Computed values

Within RPBE on rescaled rev-vdW-DF2 geometries, inward diffusion of F at the Ru(10-11) surface (1.5 F atoms/nm², from its most stable site up to 2.15 Å deep to that 2.15 to 4.3 Å deep) (remark: not checked against measurements; the saddle leads to a state with a displaced host atom; not the effective barrier, as the route passes a lower minimum that would trap the atom) is found to have an energy of the saddle point relative to the starting site (without zero-point energy) of 0.17 eV.